With PBEsol, we obtain for Au5CuSn6 [C2/m] a D(E) averaged from about 0.4 eV below to about 0.4 eV above EF of 0.401 states/eV per atom.
Calculations on a neutral Y interstitial in Y2ScInN4 [I4/mmm] (32-atom cell, from the pure elements) with MACE-MPA-0 (machine-learned potential) yield a formation energy of 6.43 eV.